DFT results

Compound; Symmetry; Method; Remark; Energy of formation [eV per atom]
trigonal Ir-Ni-Cu-Al compound IrNi3Cu6Al2; P3m1, #156; DFT (PBEsol); -; -0.12
monoclinic Y-Ni-Zn compound Y2NiZn; P21/m, #11; OFR2; doubtful: it includes the strain energy of another functional's geometry; -0.37
trigonal hafnium platinum sulfide HfPtS4; P-3m1, #164; rev-vdW-DF2; -; -1.10
trigonal barium indium aluminum fluoride BaInAlF6; P312, #149; MS2; doubtful: it includes the strain energy of another functional's geometry; -3.16
orthorhombic Ca-La-Ir-Co compound CaLaIrCo; Amm2, #38; PET-OMat-S (machine-learned potential); -; -0.28
trigonal Sn3V2S6Se4; P3m1, #156; SCAN+rVV10; doubtful: it includes the strain energy of another functional's geometry; -0.59
tetragonal magnesium tin selenide Mg3SnSe4; I-42m, #121; r2SCAN meta-GGA; -; -1.10
tetragonal magnesium lanthanum silver silicide MgLaAgSi2; I-4m2, #119; DFT (PBEsol); -; -0.52